Computed values

S on the N site (S(N)) (site 3 of 6) in ordered Zr₀.₅Ti₀.₅N (No. 99) (1-in-24 replacement) was studied in rev-vdW-DF2 (remark: doubtful: it includes the strain energy of another functional's geometry), where its energy of substitution equals 3.31 eV.

Within r²SCAN, Te on the Se site (Te(Se)) (site 4 of 5) in Mo₃VS₃Se₅ (No. 156) (1-in-15 replacement) (remark: doubtful: it includes the strain energy of another functional's geometry) is found to have an energy of substitution of 0.84 eV.

S on the N site (S(N)) (site 3 of 4) in Hf₆ZrN₇ (No. 12) (1-in-21 replacement) was studied in OFR2 (remark: doubtful: it includes the strain energy of another functional's geometry), where its energy of substitution equals 2.82 eV.

Within HSE06, Sr on the Ca site (Sr(Ca)) in Ca₂Ni₄InSb₃ (No. 21) (1-in-6 replacement) (remark: doubtful: it includes the strain energy of another functional's geometry) is found to have an energy of substitution of -0.05 eV.

Hg substituting for In in delafossite AgInO2 (R-3m) (1 in 7) was studied in PBEsol, where its energy of substitution equals 4.14 eV.

Ti on the vanadium site (Ti(V)) in TaVO₅ (No. 129) (1-in-4 replacement) was studied in PBEsol, where its energy of substitution equals 0.42 eV.

Cd on the Zn site (Cd(Zn)) in AgZn₂AlS₄ (No. 121) (1-in-8 replacement) was studied in r2SCAN+rVV10, where its energy of substitution equals 0.38 eV.

Within PBEsol, Te substituting for Mo in cubic perovskite BaMoO3 (Pm-3m) (1 in 8) (remark: doubtful: the cell's symmetry or starting geometry may have kept it from a lower structure) is found to have an energy of substitution of 5.09 eV.

Sn on the In site (Sn(In)) (site 3 of 6) in In₆AlAs₄Sb₃ (No. 8) (1-in-18 replacement) was studied in MACE-MPA-0 (machine-learned potential), where its energy of substitution equals 0.73 eV.

Mn on the Nb site (Mn(Nb)) in A15 Nb₃Ge (1-in-24 replacement) was studied in r2SCAN+rVV10, where its energy of substitution equals 0.18 eV.

Zn on the Ir site (Zn(Ir)) in pyrite IrO₂ (1-in-16 replacement) was studied in HSE06, where its energy of substitution equals -0.37 eV.

Bi on the Mg site (Bi(Mg)) in ordered Mg₀.₅Zn₀.₅SnAs₂ (No. 82) (1-in-5 replacement) was studied in PET-OMat-S (machine-learned potential), where its energy of substitution equals 2.00 eV.

Au on the Ag site (Au(Ag)) in Cs₂AgNbS₄ (No. 2) (1-in-4 replacement) was studied in r2SCAN+rVV10 (remark: doubtful: it includes the strain energy of another functional's geometry), where its energy of substitution equals 0.41 eV.

S substituting for Se (site 1 of 2) in BaGa2Se4 (Cccm) (1 in 16) was studied in r²SCAN, where its energy of substitution equals -0.20 eV.

Within r2SCAN+rVV10, Ga on the B site (Ga(B)) in Sc₂CrIr₅B₂ (No. 127) (1-in-8 replacement) is found to have an energy of substitution of 1.70 eV.

Within LDA, Se substituting for Nb in ferroelectric LiNbO3 (R3c) (1 in 8) (remark: doubtful: it includes the strain energy of another functional's geometry) is found to have an energy of substitution of 8.45 eV.

Within r2SCAN+SOC, Au substituting for Hg (4-fold site) in Cs5Hg19 (I4/m) (1 in 19) (remark: doubtful: it includes the strain energy of another functional's geometry) is found to have an energy of substitution of 0.04 eV.

Within PET-OMat-S (machine-learned potential), Bi on the Pt site (Bi(Pt)) in Pt₂Al₃ (No. 164) (1-in-12 replacement) is found to have an energy of substitution of 4.91 eV.

Within SevenNet-l3i5 (machine-learned potential), Rh on the Co site (Rh(Co)) (site 1 of 2) in MgCo₆Zn₆ (No. 12) (1-in-12 replacement) is found to have an energy of substitution of -0.43 eV.

Sb substituting for P (site 1 of 2) in NaYP2O7 (P21) (1 in 8) was studied in HSE06, where its energy of substitution equals 5.42 eV.

Co substituting for Pd (site 1 of 3) in Pd2Au3Cu (C2/m) (1 in 12) was studied in MACE-MPA-0 (machine-learned potential), where its energy of substitution equals 0.98 eV.

I on the Se site (I(Se)) (site 2 of 4) in Ta₂WSe₄Te₂ (No. 156) (1-in-16 replacement) was studied in r2SCAN+rVV10, where its energy of substitution equals -0.06 eV.

Cu on the Zn site (Cu(Zn)) in CaMgYZn (No. 216) (1-in-8 replacement) was studied in PBEsol, where its energy of substitution equals 0.61 eV.

Within SevenNet-l3i5 (machine-learned potential), Gd on the La site (Gd(La)) in La₃Pt₂CuIn₃ (No. 157) (1-in-9 replacement) is found to have an energy of substitution of 0.00 eV.

Within r2SCAN+rVV10, Zr on the Ca site (Zr(Ca)) in CaIrInGa₂Al (No. 51) (1-in-4 replacement) is found to have an energy of substitution of 0.78 eV.

Mo on the Al site (Mo(Al)) (12-fold site) in Fe₅Al₈ (No. 217) (1-in-16 replacement) was studied in SevenNet-0 (machine-learned potential), where its energy of substitution equals 0.37 eV.

Within r²SCAN, Pt on the Ir site (Pt(Ir)) in RhIrB₂O₆ (No. 148) (1-in-4 replacement) is found to have an energy of substitution of 1.53 eV.

Si on the Sb site (Si(Sb)) in Hf₂CSb (No. 166) (1-in-7 replacement) was studied in MS1, where its energy of substitution equals 0.41 eV.

Within PBEsol, C substituting for P (next to 3 Al and 1 Ga) in Ga5Al3N6P2 (Cm) (1 in 4) is found to have an energy of substitution of 0.23 eV.

Within r²SCAN, Pb on the As site (Pb(As)) (next to 2 Si) in Ba₃Si₂As₄ (No. 15) (1-in-16 replacement) is found to have an energy of substitution of 2.03 eV.

Within PET-OMat-S (machine-learned potential), Cd on the Ag site (Cd(Ag)) (site 1 of 3) in ordered BaAg₂Ga₁.₅Al₀.₅ (No. 21) (1-in-12 replacement) is found to have an energy of substitution of -0.08 eV.

Within PBEsol, Br on the S site (Br(S)) (site 1 of 2) in ordered AgGaS₁.₅Te₀.₅ (No. 5) (1-in-12 replacement) is found to have an energy of substitution of 1.08 eV.